First-principles data

The reaction Si3H8(g) + H* → SiH3* + Si2H6(g) (exchange with a surface group; the molecule's Si atom gives one of its own H atoms to the leaving group, and takes the surface's) at a surface Ge atom next to Ge on Si(001)-(2×1)-H surface (2.36 nm² cell) was studied in r2SCAN+rVV10, where its transition-state interatomic distance of the Si–Ge bond made in the reaction equals 3.58 angstrom, its TS bond distance Si-H, shorter of the two bonds formed in the reaction equals 1.61 angstrom, its TS bond distance Si-H, longer of the two bonds formed in the reaction equals 2.13 angstrom, its R(Si-Si) in the transition-state geometry, bond broken equals 2.90 angstrom, its d(Si–H) at the TS (bond cleaved) equals 1.67 angstrom and its d(Ge–H) at the TS (bond cleaved) equals 1.58 angstrom.

The reaction SiH4(g) → SiH3* + H* (dissociative adsorption) at the two atoms of one dimer (bare Ge and bare Ge) on clean (001) surface of germanium with 2×1 periodicity (2.56 nm² cell) was studied in r2SCAN+rVV10, where its transition-state interatomic distance of the Si–Ge bond made in the reaction equals 2.72 angstrom, its transition-state interatomic distance of the H–Ge bond made in the reaction equals 1.69 angstrom, its d(Si–H) at the TS (bond cleaved) equals 1.76 angstrom and its νi(TS), lower bound equals 267 cm⁻¹.